First-principles data

r2SCAN+rVV10 run on KMg₂BiSe (potassium magnesium bismuth selenide) (#11) finished: magnetic moment = 0.00 μ_B/atom
r²SCAN run on CaNd₃Te₄ (calcium neodymium telluride) (#139), (100)-oriented surface finished: work function Φ = 2.96 eV
Boltzmann equation in PET-MAD, on a structure that the potential relaxed and DFT didn't run on HgAl₂GeAs₄ (#121), temperature: 300, grain: 50 finished: average lattice thermal conductivity at 300 K from the Boltzmann transport equation with a machine-learned potential = 8.14 W/m·K, lattice contribution to the thermal conductivity at 300 K, maximum over all directions (Boltzmann transport, machine-learnt potential) = 8.66 W/m·K, Boltzmann-transport lattice thermal conductivity κ_l along the poorest-conducting direction at 300 K from a machine-learned force field = 7.10 W/m·K, ratio of maximum to minimum directional lattice thermal conductivity at 300 K from the Boltzmann transport equation with a machine learning interatomic potential = 1.22, average isotopically pure lattice thermal conductivity at 300 K (BTE, machine-learning potential) = 8.22 W/m·K, phonon ⟨Γ/ω⟩ at 300 K (MLIP, BTE) = 0.77 %
r²SCAN run on SbOCl2 (Fddd) finished: electronic contribution to the dielectric constant from r2SCAN = 5.41
r2SCAN+rVV10 run on NaBi3 (P4/mmm) finished: calculated electronic band gap = 0.00 eV
r2SCAN, of the electrons alone, at long wavelengths run on rhombohedral perovskite mercury titanate (#161) finished: birefringence Δn = 0.226, RI = 2.640
r²SCAN run on Zn₂PtO₄ (zinc platinum oxide) (#74) finished: calculated electronic band gap = 1.00 eV
QSGW run on ZnAl₂GeN₄ (#121) finished: minimum vertical gap E_g,dir in qsGW = 5.45 eV
r²SCAN run on Mg₃Ga₂SiO₈ (#212), temperature: 300 finished: maximum directional lattice thermal conductivity at 300 K from the Boltzmann transport equation with r2SCAN = 29.48 W/m·K, isotope-pure κ_ph at T = 300 K, averaged over directions (BTE, r2SCAN) = 29.99 W/m·K, four-phonon contribution to the total scattering rate of heat-carrying phonons at 300 K (BTE, r2SCAN) = 2.1 %, phonon mean free path at which the normalized cumulative κ_L reaches 0.5 (BTE with r2SCAN, T = 300 K) = 168.6 nm, r2SCAN phonon thermal conductivity in the a direction at 300 K from Boltzmann transport theory = 29.48 W/m·K, BTE-calculated b-direction phonon thermal conductivity κ_ph at 300 K in r2SCAN = 29.48 W/m·K
strained cells' levels (r2SCAN, without spin-orbit coupling) run on CsCu₃O₂ (cesium copper oxide) (#164), temperature: 600, bands: hse06, carriers: holes, doping: 19 finished: deformation potential E_def of the valence band = 1.0 eV
r2SCAN, static, by perturbation theory run on bismuth vanadate (BiVO₄) (#160) finished: static Kurtz–Perry effective NLO coefficient d_KP = 6.16 pm/V, maximum static SHG coefficient for parallel polarizations = 8.00 pm/V
r2SCAN+rVV10 run on Si₂B₁₁As (#8) finished: magnetic moment = 0.00 μ_B/atom